We ran HSE06 + transition-state theory with a kT/h prefactor on a Si dangling-bond site (neighbours: two C, one O) near the SiO2-on-3C-SiC(001) interface (0.8 Å into the 3C-SiC from interface 2, total charge 0, reaction: Si• + H2 → Si-H + H) (remark: one path at one site in one model; this method missed its lab check) and found that its log10 of the ZPE-corrected forward rate constant in s⁻¹ at 125 °C is -2.3 and its log10 of the ZPE-corrected forward rate constant in s⁻¹ at 400 °C is 4.1.

We ran HSE06-D3(BJ)//r2SCAN+rVV10 on the reaction La-O-H* + GaMe3 → La-O-GaMe2* + CH4 (next cycle's ligand exchange; following O-H* + LaCp3 → O-La(C5H5)2* + CpH and then O-La(C5H5)2* + H2O → O-La(C5H5)(OH)* + CpH and then O-La(C5H5)(OH)* + H2O → O-La(OH)2* + CpH; the grafted La is bonded to two O and two OH of the surface) on α-cristobalite SiO2(101) with a single-silanol surface concentration of 4.9 × 10¹⁴ cm⁻² (1.63 nm² cell) (remark: not checked against measurements; the starting surface has a lower form) and found that its initial-state adsorption energy ΔE_ads (negative if energetically favourable) is -1.31 eV, its reaction energy from separated reactants to separated products is -1.13 eV, its energy of reaction ΔE_r at the most favourable site studied (reactants and products both separated) is -1.27 eV, its energy of reaction with all products still adsorbed, relative to the isolated reactants is -1.24 eV and its volatile by-product desorption energy is 0.11 eV.

We ran r2SCAN molecular dynamics on the recoil ejection of MgF from the surface of F-modified MgO(100) (O → 2 F, 8.5 per nm²), initially bare (kick along the outward normal to the group MgF as a whole with ligands that it shared with its neighbours, which has 3 Mg-F, 1 Mg-O and 1 F-Mg bonds to the surface and whose Mg is outermost, 1.41 nm² cell at 0 K, one trajectory after a recoil of 9.7 eV, the departing fragment being the kicked atoms with any ligands that hung on them, less any that have broken away) and found that its maximum backward pull on the departing fragment is 3.66 eV/Å and its height of the departing fragment above its starting position at the greatest restoring force is 1.13 Å.

We ran r2SCAN meta-GGA on gallium diffusion by exchange with a vacancy in tantalum metal (Im-3m, no. 229) (on Ta's site, paired with a vacancy of Ta) (remark: not checked against measurements) and found that its activation energy for migration in three dimensions is 0.95 eV, its highest saddle-point energy for solute jumps, relative to the most stable solute–vacancy pair is 0.82 eV and its solute–vacancy binding enthalpy at 0 K (positive when the pair is bound) is 0.45 eV.

We ran CCSD(T)//ωB97X-D3(BJ) on the gas-phase dissociative ionization e⁻ + SiF3(OSiMe3) → SiF2(OSiMe3) + F⁺ + 2 e⁻ (remark: not checked against measurements) and found that its thermochemical threshold at 0 K is 24.45 eV.

We ran DFT (PBEsol) on platinum dialuminide (Fm-3m, no. 225) (fluorite-type structure, in tension along [221], other stresses relaxed) and found that its true stress in tension at 1% strain is 1.26 GPa, its true stress in tension at 2.5% strain is 3.07 GPa, its true stress in tension at 5% strain is 6.20 GPa, its true stress in tension at 7.5% strain is 8.96 GPa and its true stress in tension at 10% strain is 10.8 GPa.

We ran ωB97M-V/SMD//B3LYP-D4 on Si-N bond cleavage in Si(NH2)2(OH)-N(SiH3)2 (silicon nitride cluster model) by HO2⁻ in water, O-O bond of HO2⁻ retained (3 further explicit waters, etchant at 1 mol/L, associative path) (remark: this method missed its lab check; in ωB97M-V/SMD it lies below a neighboring minimum, so is no barrier from that side) and found that its ΔG(separated reactants → TS2) at 25 °C (H transfer) is 49.1 kJ/mol.

When the band of the in-plane vibration of H bonded to three Ru (the lower in wavenumber of 2 such; 26 modes per cell) on Ru(0001), with a full layer of H in fcc hollows (1.0 nm² cell) is calculated with DFT (PBEsol) (remark: not checked against measurements), the out-of-plane IR intensity per cell is 0.1 km/mol.

We ran DFT (PBEsol) on an uncharged 180° domain wall in a CuInP2S6-type monolayer of CuGaP2Se6 (started between two rows of mobile ions, two walls per 2 cells) (remark: not checked against measurements; the wall may be at a saddle, and functionals differ widely) and found that its σ_DW (negative if stripe domains are more stable) is -7.00 meV/Å and its max. polar off-centering between DWs divided by the monodomain value is 1.03.

When a Si atom (in SiH3; bonded to 3 H, and to 2 Ti of the surface) of the adsorbed product of the step SiH4 → SiH3* + H* on bare TiN (100) substrate (coverage 0.86 per nm²) is calculated with r2SCAN ΔSCF on r2SCAN+rVV10 geometries (remark: not checked against measurements; the program warned about the relaxation's electronic state; the product may have lower forms), the Si 2p3/2 BE shift from Si with 4 bonded H neighbors in SiH4 vapor (WF of the adsorbate-free surface added) is -4.70 eV, the initial-state Si 2p3/2 binding energy shift (vs. Si bound to 4 H in gaseous SiH4, work function of the adsorbate-free surface added) is -1.57 eV and the final-state (FS) term of the Si 2p3/2 CLS (ref. Si bound to 4 H in SiH4 gas, adsorbate-free surface WF added) is -3.13 eV.

We ran r2SCAN meta-GGA on wurtzite CdS (P6₃mc) in which 2.78% of the S sites hold Cl, a dopant density of 5.5×10²⁰ cm⁻³ (periodic array of neutral dopants, at the undoped r2SCAN+rVV10 lattice, no spin-orbit coupling) (remark: the same calculation in HSE06 missed its lab check) and found that its Burstein–Moss shift ΔE_BM (undoped host, rigid bands, same electron concentration) is 1.090 eV, its rigid-band electron optical effective mass of the undoped host at equal carrier density is 0.375 m₀ and its unscreened plasma frequency ħω_p (rigid-band model of the undoped host, same electron density) is 1.43 eV.

We ran HSE06 on r2SCAN geometries on As on Si's site at the Si core of the basal 90° Shockley partial in SiC (P63mc) (4H polytype, Burgers vector 1/3⟨1-100⟩, line along ⟨11-20⟩, glide plane (0001), core structure: glide set, with the single-period reconstruction, one defect per 12.3 Å of line) (remark: not checked against measurements) and found that its most stable charge state at the dislocation core with the Fermi level at mid-gap is 1 e, its equilibrium charge state q in the bulk for E_F = E_VBM + E_g/2 is 1 e, its Fermi level above the bulk VBM at which the defect at the core changes between charge states +1 and 0 is 1.82 eV and its Fermi level above the bulk VBM at which the defect at the core changes between charge states 0 and -1 is 2.04 eV.